Computed values

| Crystal | Symmetry | System | Functional | Remark | Result | experiment |
|---|---|---|---|---|---|---|
| Cu$_3$In intermetallic | C2/m, #12 | - | DFT (LDA) | - | mean density of states in a window of roughly ±0.4 eV centred on E$_F$ 0.275 states/eV per atom | - |
| La$_5$CoSn intermetallic | P4/mmm, #123 | substitutional Au impurity at the Co site, sublattice concentration 1/4 | DFT-PBEsol | - | mean density of states in a window of roughly ±0.4 eV centred on E$_F$ 1.186 states/eV per atom | - |
| Na$_2$TiF$_6$ (sodium titanium fluoride) | P-31m, #162 | substitutional O impurity at the F site, sublattice concentration 1/18 | GW (G₀W₀@r2SCAN) | - | computed largest spacing between adjacent energy levels near the Fermi level 5.147 eV; computed electronic gap between occupied and empty levels 5.147 eV | - |
| WAlO$_4$ (tungsten aluminum oxide) | P2$_1$/c, #14 | - | DFT-r2SCAN | - | mean density of states in a window of roughly ±0.4 eV centred on E$_F$ 0.450 states/eV per atom | - |
| FeCo3Ni2 | C2/m | (110) surface, 9.6 Å film | DFT-HSE06 | - | computed band-gap energy 0.00 eV | - |
| MgVI$_4$ (magnesium vanadium iodide) | P2/m, #10 | - | rVV10 | doubtful | average electron effective mass 1.16 mₑ | - |
| YB$_4$ (yttrium boride) | P4/mbm, #127 | (101)-oriented surface, 5.2 Å thick film | DFT-r2SCAN | - | electron work function 3.97 eV | YB4 (phase not stated): work function 3.45 eV (1890 K, effective work function, approximate, thermionic emission) |
| Zr$_3$TiNi$_8$ intermetallic | Immm, #71 | - | EAM (force field) | doubtful: it relaxed to a cell whose proportions differ from the given one's by over 8% | speed of sound (shear waves, polycrystal) 2.417 km s⁻¹; elastic Debye temperature θ$_D$ 339.1 K | - |
| Si5C | P2/m | neutral He interstitial, 24-atom cell | DFT-PBEsol | - | mean density of states in a window of roughly ±0.4 eV centred on E$_F$ 0.130 states/eV per atom | - |
| Au$_9$AgIn$_2$ intermetallic | P4/mmm, #123 | - | DFT-HSE06 | - | mean density of states in a window of roughly ±0.4 eV centred on E$_F$ 0.260 states/eV per atom | - |
| Au$_4$Ag$_3$Sn$_2$ intermetallic | C2/m, #12 | (110)-oriented surface, 7.7 Å thick film | DFT-HSE06 | - | electron work function 4.51 eV | - |
| NaLi$_5$Te$_2$F$_2$ | I4/mmm, #139 | - | DFT-r2SCAN | - | mean atomic volume 15.7 Å³ per atom | - |
| IrIn$_3$ intermetallic | Cmcm, #63 | substitutional Hg impurity at the In site (3-fold site), sublattice concentration 1/18 | DFT-HSE06 | doubtful: it includes the strain energy of another functional's geometry | substitutional energy 0.54 eV | - |
| RuAl$_3$ intermetallic | P4$_2$/mnm, #136 | - | M06-SX | - | computed largest spacing between adjacent energy levels near the Fermi level 0.574 eV; computed electronic gap between occupied and empty levels 0.574 eV | - |
| Ca$_2$NiSi$_3$ (calcium nickel silicide) | P-62m, #189 | - | DFT-PBEsol | - | mean density of states in a window of roughly ±0.4 eV centred on E$_F$ 0.378 states/eV per atom | - |
| SmTlSe2 | R-3m | - | DFT-r2SCAN | - | mean atomic volume 30.5 Å³ per atom | - |